Simulation summary

At the r2SCAN+rVV10 level, a full inhibitor layer of 1,2,4-triazole (bound by triazole + NH2* → C2H2N3* + NH3) on amorphous Si3N4 film surface with NH2 and NH site densities of 4.3 and 4.3 nm⁻², respectively (1.16 nm² supercell, coverage of 3.4 molecules/nm²) (remark: one patch of a glass that a learned potential made; the slab has a lower form; this layer may not form) shows a mean N-Si bond length to the surface of 1.78 angstrom, a mean net Bader charge of the largest adsorbed fragment per molecule of -0.82 e and a change in the surface-normal dipole moment per cell compared with the uninhibited surface, positive if its positive end is on the vacuum side of -1.38 e Å.
According to r2SCAN+rVV10, a full inhibitor layer of benzotriazole (bound by benzotriazole + OH* → C6H4N3* + H2O) on methyl-terminated amorphous SiO2 with residual OH (2.8 Si-CH3 and 1.4 OH per nm²), a model of SiOCH (1.45 nm² supercell, coverage of 0.7 molecules/nm²) (remark: another form might fill its gaps; one patch of a glass that a learned potential made; the full layer is unfavourable at 200 °C and 100 Pa; the slab may have a lower form; this layer may not form) has a mean N-Si bond length to the surface of 1.77 angstrom, a mean net Bader charge of the largest adsorbed fragment per molecule of -0.83 e and a change in the surface-normal dipole moment per cell compared with the uninhibited surface, positive if its positive end is on the vacuum side of 0.05 e Å.
At the r2SCAN+rVV10 level, an inhibitor layer of aniline (bound by aniline → C6H6N* + H*, opening a bond of the surface) on Si0.5Ge0.5(100)-(2×1), with one H on each dimer atom (1.22 nm² cell, 0.8 molecules per nm²) (remark: this layer may not form) shows a mean N-Si bond length to the surface of 1.74 angstrom, a mean net Bader charge of the largest adsorbed fragment per molecule of -0.79 e and a change in the surface-normal dipole moment per cell compared with the uninhibited surface, positive if its positive end is on the vacuum side of 0.04 e Å.